PBEsol ΔSCF on r2SCAN+rVV10 geometries gives a surface Ga atom (bonded to 5 O, and to Cl of the adsorbate; 1.8 Å below the adsorbate-free surface's top heavy atom) beside intact adsorbed MoO2Cl2 on a-InGaZnO4 (6.9 OH/nm²) (0.86 nm⁻² coverage) (remark: its lab check passed, but had no case like this; one small patch, and a learned potential made the glass; the surface is metastable, as it has a lower form; partly dissociated, with a bond stretched by over 18%; its calibration, in a metal, may not carry over; at best metastable, as a reacted form is lower; a bond of the surface opens) a Ga 2p3/2 binding energy (referenced to the vacuum level of the adsorbate-free surface, calibrated to one measured line) of 1122.19 eV.
PBEsol ΔSCF on r2SCAN+rVV10 geometries gives a Ga atom (in C2H6Ga; bonded to 2 C, and to 2 O of the surface) of the adsorbed product of the step O-H* + GaMe3 → O-GaMe2* + CH4 on OH-covered β-Ga2O3(010) (terminal hydroxyl density 5.8 nm⁻², bridging hydroxyl density 5.8 nm⁻²) (0.73 nm⁻² coverage) (remark: its lab check passed, but had no case like this; its calibration, in a metal, may not carry over; the product may have lower forms) a Ga 2p3/2 binding energy (referenced to the vacuum level of the adsorbate-free surface, calibrated to one measured line) of 1122.03 eV.